The band of the O-H stretch of hydrogen-bonded OH bonded to Si (the lower in wavenumber of 2 such; one mode per cell) at the reacting site after the step O-H* + SiMe3(NMe2) → O-SiMe3* + HNMe2 on α-quartz SiO2(0001) with 9.7 geminal silanols per nm² (in-plane cell area of 1.4 nm²) was studied in r²SCAN+rVV10 (remark: such values missed their lab check in r2SCAN+rVV10; the product may have lower forms; rough for a hydrogen-bonded group), where its Morse-estimated fundamental ν_01 equals 3072 1/cm.